Calculated properties

Crystal & System & Functional & Remark & A$_{dip}$(¹⁸¹Ta) (A∥ = A$_{iso}$ + 2A_dip) [MHz] \\
\hline
monoclinic ZrO$_2$ & Mg$_\text{Zr}$–Ta$_\text{Zr}$ complex, charge -2, spin 1/2, about C1 symmetry, nucleus: Ta with 7 O at 2.00 to 2.25 Å, part of the defect and with the most spin & PBEsol on HSE06 geometries & transition-metal guests' couplings missed their lab check; the orbital term is left out, and may be large; the isotropic part lacks core polarization & -49.2 \\
baddeleyite-type HfO$_2$ & Sc$_\text{Hf}$–Ta$_\text{Hf}$ complex, charge -1, spin 1/2, about C1 symmetry, nucleus: Ta with 7 O at 2.01 to 2.24 Å, part of the defect and with the most spin & HSE & transition-metal guests' couplings missed their lab check; the orbital term is left out, and may be large; the isotropic part lacks core polarization; in a test radical the isotropic part was over 25% off the all-electron value & -70.6 \\